formula  space group  method  volume [Å³/atom]
YHfRu2 intermetallic  Fm-3m  DFT (r2SCAN)  18.0